We ran r2SCAN+rVV10 on a freestanding ZrO2 membrane with (011) faces and 8 cation layers, derived from the monoclinic P21/c polymorph (each face with 3 extra O in peroxide form per 38 Å² surface cell) (remark: not checked against measurements; the k-mesh can miss a band edge) and found that its bulk-referenced electron affinity (average of the two surfaces) is 3.51 eV.
When a free-standing (001) film of 6 cation layers cut from monoclinic (P21/c) HfO2 (with 4 H2O taken up on each face per 26 Å² cell) is calculated with r2SCAN+rVV10 (remark: not checked against measurements; some molecules are loosely bound and turn easily; sensitive to the arrangement of H; the k-mesh can miss a band edge), the bulk-referenced electron affinity (average of the two surfaces) is 2.18 eV.
We ran one-shot HSE06 on r2SCAN+rVV10 orbitals and geometries on a freestanding Hf0.5Zr0.5O2 membrane with (-111) faces and 5 cation layers, derived from the monoclinic P21/c polymorph (Hf and Zr on alternate atomic planes, top and bottom surfaces each with 2 O exchanged for 2 NH per 44 Å² cell) (remark: not checked against measurements; sensitive to the arrangement of H; the k-mesh can miss a band edge) and found that its bulk-referenced electron affinity (average of the two surfaces) is 1.38 eV.
We ran one-shot HSE06 on r2SCAN+rVV10 orbitals and geometries on free-standing TiO2(110) (α-PbO2-type parent phase, Pbcn, No. 60, thickness of 3 cation layers) (indexing cell: 4.5 × 5.5 × 4.9 Å, adsorbates: none) (remark: not checked against measurements; one-shot gaps come out too wide in this compound; the k-mesh can miss a band edge) and found that its electron affinity referenced to the mean vacuum level of the two surfaces is 3.69 eV and its computed Eg (counting any surface states) is 4.63 eV.